hybrid DFT (HSE06) predicts that InAl3SbAs3 (space group P3m1, No. 156) (+1.5% (10-10) biaxial strain) has a lattice constant c of 13.92 Å, a calculated density of 4.276 g/cc, a mean distance to the closest neighbouring atom of 2.523 Å, a shortest bond length from Al to its first coordination sphere of 2.485 Å, a d_max from Al to its first coordination shell of 2.623 Å and a perpendicular strain ε⊥ along the (10-10) normal of -0.929 %.

DFT (LDA) predicts that MgZnGe2O6 (space group R3, No. 146) has a bulk modulus B of 199 GPa.